When the band of the O-H stretch of weakly hydrogen-bonded OH bonded to Si (one mode per cell) at the reacting site after the step O-H* + Hf(OMe)4 → O-Hf(OMe)3* + MeOH on α-cristobalite SiO2(101) with 4.9 single silanols per nm² (1.6 nm² cell) is calculated with DFT-PBEsol (remark: the product may have lower forms), the average bond length for the stretching mode is 0.980 Å.